Compound; Case; Theory; Remark; Result
CHCCCH adsorbed on the Mo(110) surface; -; RPBE//rev-vdW-DF2; the same calculation in rev-vdW-DF2 missed its lab check; "adsorption energy (negative if bound) -4.56 eV; formation energy (against CH4(g) and H2(g)) 4.45 eV"
B2H6 adsorbed on Si(111), with one CH3 on each top Si atom; coverage 0.87 per nm², intact; HSE06-D3//r2SCAN+rVV10; not checked against measurements; adsorption energy (negative if bound) -0.20 eV
Ru(CH2CHCHCH2)(PhEt) adsorbed on Ru(0001) precovered with 3.8 NH per nm²; 1.59 nm² cell, PhEt: ethylbenzene; rev-vdW-DF2; this method missed its lab check on clean surfaces; "adsorption energy (negative if bound) -2.11 eV; change in adsorption energy from the clean surface (positive if weaker) 1.28 eV"
PH₃/C54-TiSi₂(001), clean surface; adsorbed as the whole molecule, 0.64 per square nanometre; r2SCAN+rVV10; "not checked against measurements; the thin slab distorts; the surface is metastable, as it has a lower form; at best metastable, as a reacted form is lower in r2SCAN+rVV10"; adsorption energy (negative if bound) -1.13 eV
EtOH adsorbed on bare β-Si3N4(0001); coverage 0.67 per nm², intact; HSE06-D3//r2SCAN+rVV10; "not checked against measurements; the surface is metastable, as it has a lower form; at best metastable, as a reacted form is lower in r2SCAN+rVV10"; adsorption energy (negative if bound) -0.53 eV
HCHO on fluorinated α-Al₂O₃(0001) with 15.3 bridging F/nm²; adsorbed as the whole molecule, 0.73 per square nanometre; ωB97M-V//r2SCAN+rVV10; not checked against measurements; adsorption energy (negative if bound) -0.20 eV
EtSH adsorbed on chlorinated monoclinic HfO2(-111), with 2.3 terminal Cl and 6.9 bridging Cl per nm²; adsorbed as the whole molecule, 0.76 per square nanometre; RPBE-D3//r2SCAN+rVV10; not checked against measurements; adsorption energy (negative if bound) -0.40 eV
Zr(NMe2)4 adsorbed on hydroxylated monoclinic ZrO2(-111), with 4.5 bridging OH per nm²; coverage 0.75 per nm², intact; HSE06-D3//r2SCAN+rVV10; "not checked against measurements; a bond of the surface opens"; adsorption energy (negative if bound) -3.25 eV
atomic S adsorbed on bare Rh(111); coverage 1.01 per nm²; rev-vdW-DF2; the same calculation in r2SCAN+rVV10 missed its lab check; adsorption energy (negative if bound) -5.61 eV
HfCl₄ on the pristine trigonal α-quartz SiO₂ (0001) surface closed by siloxane bridges; adsorbed as the whole molecule, 0.70 per square nanometre; rev-vdW-DF2//r2SCAN+rVV10; not checked against measurements; adsorption energy (negative if bound) -0.34 eV
freestanding monolayer h-BN with adsorbed PH₃; adsorbed as the whole molecule, 0.74 per square nanometre; ωB97M-V//r2SCAN+rVV10; not checked against measurements; adsorption energy (negative if bound) -0.22 eV
MeCHO adsorbed on amorphous Si2N2O with 1.7 NH2, 3.4 OH and 3.4 NH per nm²; coverage 0.85 per nm², intact; r2SCAN+rVV10; "not checked against measurements; one small patch, and a learned potential made the glass; the surface is metastable, as it has a lower form; at best metastable, as a reacted form is lower in r2SCAN+rVV10"; adsorption energy (negative if bound) -1.25 eV
adsorbed F atom on the bare (101̄0) surface of AlN; surface concentration 1.08E14 cm-2; HSE06-D3//r2SCAN+rVV10; not checked against measurements; "adsorption energy (negative if bound) -4.57 eV; adsorption energy (against half a free F2 molecule) -3.80 eV"
adsorbed CH₂ on bare Ir(111); adsorbed as the whole molecule, 0.98 per square nanometre; r2SCAN+rVV10; "this method missed its lab check; at best metastable, as a reacted form is lower in r2SCAN+rVV10"; adsorption energy (negative if bound) -4.26 eV
Mo(CO)₆(ads) on Si-terminated t-MoSi₂(112) with preadsorbed Si (15.7 nm⁻²); cell cross-section 1.65 nm^2; rev-vdW-DF2; "this method missed its lab check on clean surfaces; the surface itself rearranges; the layer rearranges into a lower form than its reference; the search may have missed a lower arrangement of the layer; the layer is metastable"; adsorption energy (negative if bound) -1.05 eV
W(CO)₆ adsorbed on the hydroxylated anatase TiO₂ (001) surface (4.7 terminal OH nm⁻²); adsorbed as the whole molecule, 0.78 per square nanometre; rev-vdW-DF2//r2SCAN+rVV10; "not checked against measurements; the real surface's reconstruction is left out"; adsorption energy (negative if bound) -0.44 eV
NH₃ on the Si₀.₅Ge₀.₅(100) surface bearing OH on Si and H on Ge of every dimer in the alternate-side configuration; adsorbed as the whole molecule, 0.82 per square nanometre; RPA@PBEsol//r2SCAN+rVV10; "not checked against measurements; one random arrangement of the alloy"; adsorption energy (negative if bound) -0.58 eV
F₂/fluorinated β-Ga₂O₃(010) (F_t 2.9 nm⁻², F_br 8.7 nm⁻²); adsorbed as the whole molecule, 0.73 per square nanometre; r2SCAN+rVV10; "not checked against measurements; the surface is metastable, as it has a lower form; at best metastable, as a reacted form is lower in r2SCAN+rVV10"; adsorption energy (negative if bound) -0.38 eV
SiO adsorbed on the Si-terminated CoSi₂(111) surface; -; optB88-vdW//rev-vdW-DF2; the same calculation in rev-vdW-DF2 missed its lab check; "adsorption energy (negative if bound) -2.36 eV; formation energy (against H2O(g), SiH4(g) and H2(g)) -1.13 eV"
atomic O/Ti(0001), clean surface; surface concentration 0.84E14 cm-2; RPBE; "the same calculation in r2SCAN+rVV10 missed its lab check; the slab's magnetism is unchecked"; "adsorption energy (negative if bound) -8.43 eV; adsorption energy (against half a free O2 molecule) -5.53 eV"
NiCp2 adsorbed on bare Ge(100), with buckled dimers (p(2×2)); coverage 0.78 per nm², intact; HSE06-D3//r2SCAN+rVV10; "the same calculation in r2SCAN+rVV10 missed its lab check; partly dissociated, with a bond stretched by over 18%"; adsorption energy (negative if bound) -1.69 eV
SiH₄ adsorbed on the bare a-InGaZnO₄ surface (a = amorphous); adsorbed as the whole molecule, 0.86 per square nanometre; rev-vdW-DF2//r2SCAN+rVV10; "not checked against measurements; one small patch, and a learned potential made the glass; at best metastable, as a reacted form is lower in r2SCAN+rVV10"; adsorption energy (negative if bound) -0.49 eV
hydroxylated wurtzite ZnO(101̄0) with 3.0 terminal OH, 3.0 bridging OH and 3.0 H₂O per nm², with CO₂ adsorbed; adsorbed as the whole molecule, 0.75 per square nanometre; RPBE-D3//r2SCAN+rVV10; "not checked against measurements; at best metastable, as a reacted form is lower in r2SCAN+rVV10"; adsorption energy (negative if bound) -0.30 eV
HfCp(NMe2)3 adsorbed on bare RuO2(110); adsorbed as the whole molecule, 0.85 per square nanometre; r2SCAN+rVV10; "this method missed its lab check; the slab's magnetism is unchecked; the slab's magnetism is probably much exaggerated; at best metastable, as a reacted form is lower in r2SCAN+rVV10"; adsorption energy (negative if bound) -2.62 eV